clean Ru(0001), reaction [C8H20NSi]* + HfCp(NMe2)3 → NMe2* + [C8H20NSi]Hf(C5H5)(NMe2)2* (HfCp(NMe2)3 = (cyclopentadienyl)tris(dimethylamido)hafnium) at a full inhibitor layer of butyl(dimethylamino)dimethylsilane (bound by SiMe2(nBu)(NMe2) → SiC8H20N* + ½ H2; 1.9 per nm²), 1.57 nm² supercell by optB88-vdW//r²SCAN+rVV10 (remark: not checked against measurements; from a constrained structure, not a true saddle) => ΔE‡ relative to the separated reactants 1.86 eV, activation energy E_a referenced to the adsorbed state 2.89 eV
amorphous HfO2 with 6.7 OH/nm², reaction [C2H4S2]H* + HfCl4 → [C2H4S2]HfCl3* + HCl at a full inhibitor layer of 1,2-ethanedithiol (bound by ethanedithiol + OH* → C2H5S2* + H2O; 3.3 per nm²), less one molecule per cell,, 1.19 nm² supercell by HSE06-D3(BJ)//r²SCAN+rVV10 (remark: not checked against measurements; one patch of a glass that a learned potential made) => ΔE‡ relative to the separated reactants -0.33 eV, activation energy E_a referenced to the adsorbed state 1.21 eV, reaction energy from the separated reactants to the adsorbed products -0.89 eV, ΔE, separated reactants → separated products -0.27 eV
bare W(110), reaction [C4H9S]* + AlMe2(OiPr) → Me* + [C4H9S]AlMe(OiPr) (AlMe2(OiPr) = isopropoxodimethylaluminium) at a full inhibitor layer of butanethiol (bound by BuSH → C4H9S* + ½ H2; 6.1 per nm²), less one molecule per cell,, 1.48 nm² cell by rev-vdW-DF2//r²SCAN+rVV10 (remark: not checked against measurements; from a constrained structure, not a true saddle; the reference layer relaxed to a lower form) => ΔE‡ relative to the separated reactants 0.55 eV, activation energy E_a referenced to the adsorbed state 1.05 eV